1. HfH2Se2 (P-1, No. 2), neutral V_Se, cell size N_atoms = 35: DFT (LDA) (remark: doubtful) total spin magnetic moment of the cell 0.002 μ_B, maximum spin magnetic moment on a single atom 0.000 μ_B
2. intermetallic MnRe3Au4Ga8 (Fmm2, No. 42): DFT (r2SCAN) (remark: doubtful: it includes the strain energy of another functional's geometry) formation energy per atom -0.01 eV per atom
3. intermetallic NbNi2Al (110) (P4/mmm, No. 123), 5.9 Å thick film: MACE-MPA-0 (machine-learned potential) surface energy 1.94 J/m2
4. yttrium nickel borocarbide (I4/mmm, No. 139): DFT (PBEsol) electronic density of states near the Fermi level (within about 0.2 eV) 0.476 states/eV per atom
5. indium gallium aluminum oxide InGaAl2O6 (C2/c, No. 15), (001) slab, 5.2 Å thick film: r²SCAN+D3(BJ) conduction band minimum below the vacuum level 4.92 eV
6. intermetallic Mg2TiAu3 (110) (P4/mmm, No. 123), 6.7 Å thick film: DFT (PBEsol) (remark: doubtful) total magnetic moment per atom 0.04 μB/atom
7. Al4Ga3P6As (Cm, No. 8), neutral P_Ga (site 2 of 3), cell size N_atoms = 28: DFT (r2SCAN) mean radial shift ⟨Δr⟩ of the defect's first neighbours (negative if inward) 0.050 Å, maximum change in position of a host atom 0.110 Å
8. MgYRh (P31m), Zr substituting for Y, 1 in 9: r²SCAN-L (remark: doubtful: it includes the strain energy of another functional's geometry) ΔE_sub 0.59 eV